Simulation summary

compound	symmetry	method	E above hull [meV/atom]	cohesive energy Ec [eV atom⁻¹]	D_calc [g/cm³]
tetragonal K2CaP4O12	I-4, #82	r2SCAN	0.0	5.30	2.70